DFT results

When Ni2FeV3(PO4)6 (P1) is calculated with r²SCAN+U, the elastic modulus c44 is 63.1 GPa, the elastic modulus c55 is 58.4 GPa, the elastic modulus c66 is 63.0 GPa, the elastic modulus c14 is 5.9 GPa, the elastic modulus c15 is -0.8 GPa and the elastic modulus c16 is -4.0 GPa.

When monoclinic C36H38N4O2 (C2) is calculated with r²SCAN+rVV10, the distance between the nearest hydrogen and nitrogen atoms is 1.03 Å, the distance between the nearest carbon and hydrogen atoms is 1.08 Å, the distance between the nearest carbon and nitrogen atoms is 1.29 Å, the distance between the nearest carbon and oxygen atoms is 1.36 Å and the first-neighbor distance r(C–C) is 1.38 Å.

When orthorhombic Fr2S5U2 (Cmce) is calculated with r²SCAN+rVV10, the hole effective mass along b is 7.8 m0 and the m_h* along c is 7.9 m0.

When trigonal CrF6InV (P312) is calculated with r²SCAN+U, the effective mass of electrons is 2.90 m0.